formula; symmetry; case; method; result
PbHg2O4; Pbam, orthorhombic; temperature: 300; DFT-r2SCAN; "four-phonon (4ph) share of scattering among the phonons responsible for heat transport at room temperature from the Peierls–Boltzmann equation in r2SCAN 11.6 %; phonon MFP at 50% of cumulative κL at room temperature from the Boltzmann transport equation with r2SCAN 3.2 nm"
Hg2ZnSe3; Imm2, orthorhombic; temperature: 300; r²SCAN+rVV10; "four-phonon (4ph) share of scattering among the phonons responsible for heat transport at room temperature from the Peierls–Boltzmann equation in r2SCAN 42.9 %; phonon MFP at 50% of cumulative κL at room temperature from the Boltzmann transport equation with r2SCAN 6.8 nm"
GdAgTe2; P-42_1m, tetragonal; temperature: 300, grain: 20; DFT-r2SCAN; "four-phonon (4ph) share of scattering among the phonons responsible for heat transport at room temperature from the Peierls–Boltzmann equation in r2SCAN 12.5 %; phonon MFP at 50% of cumulative κL at room temperature from the Boltzmann transport equation with r2SCAN 24.7 nm"
rhombohedral antimony(III) telluride; R-3m, rhombohedral; temperature: 300; r²SCAN+rVV10; "four-phonon (4ph) share of scattering among the phonons responsible for heat transport at room temperature from the Peierls–Boltzmann equation in r2SCAN 9.2 %; phonon MFP at 50% of cumulative κL at room temperature from the Boltzmann transport equation with r2SCAN 14.8 nm"
GeTe (germanium telluride); Cmcm, orthorhombic; -; r²SCAN+D4; "four-phonon (4ph) share of scattering among the phonons responsible for heat transport at room temperature from the Peierls–Boltzmann equation in r2SCAN 15.9 %; phonon MFP at 50% of cumulative κL at room temperature from the Boltzmann transport equation with r2SCAN 16.8 nm; isotope effect P = κ_pure/κ_nat − 1 on the lattice thermal conductivity at room temperature in vdW-corrected r2SCAN 2.6 %"
NaMn2(PO4)(P2O7); C2/c; temperature: 300; DFT-r2SCAN; "four-phonon (4ph) share of scattering among the phonons responsible for heat transport at room temperature from the Peierls–Boltzmann equation in r2SCAN 18.8 %; phonon MFP at 50% of cumulative κL at room temperature from the Boltzmann transport equation with r2SCAN 2.7 nm"
Sc3AgO; Imma, orthorhombic; temperature: 300; DFT-r2SCAN; "four-phonon (4ph) share of scattering among the phonons responsible for heat transport at room temperature from the Peierls–Boltzmann equation in r2SCAN 8.6 %; phonon MFP at 50% of cumulative κL at room temperature from the Boltzmann transport equation with r2SCAN 21.8 nm"
La3Ge2Cl; C2/m; temperature: 300; DFT-r2SCAN; "four-phonon (4ph) share of scattering among the phonons responsible for heat transport at room temperature from the Peierls–Boltzmann equation in r2SCAN 10.6 %; phonon MFP at 50% of cumulative κL at room temperature from the Boltzmann transport equation with r2SCAN 25.3 nm"
GeVO4; I41md; temperature: 300; DFT-r2SCAN; "four-phonon (4ph) share of scattering among the phonons responsible for heat transport at room temperature from the Peierls–Boltzmann equation in r2SCAN 4.8 %; phonon MFP at 50% of cumulative κL at room temperature from the Boltzmann transport equation with r2SCAN 38.2 nm"
ScIn3S6; I4_1/amd, tetragonal; temperature: 300; DFT-r2SCAN; "four-phonon (4ph) share of scattering among the phonons responsible for heat transport at room temperature from the Peierls–Boltzmann equation in r2SCAN 7.5 %; phonon MFP at 50% of cumulative κL at room temperature from the Boltzmann transport equation with r2SCAN 71.8 nm"
SiSe (silicon monoselenide); Cmc2_1, orthorhombic; -; r²SCAN+D4; "four-phonon (4ph) share of scattering among the phonons responsible for heat transport at room temperature from the Peierls–Boltzmann equation in r2SCAN 15.8 %; phonon MFP at 50% of cumulative κL at room temperature from the Boltzmann transport equation with r2SCAN 21.4 nm"
Sb8Te9; R-3m, rhombohedral; -; r²SCAN+rVV10; four-phonon (4ph) share of scattering among the phonons responsible for heat transport at room temperature from the Peierls–Boltzmann equation in r2SCAN 10.8 %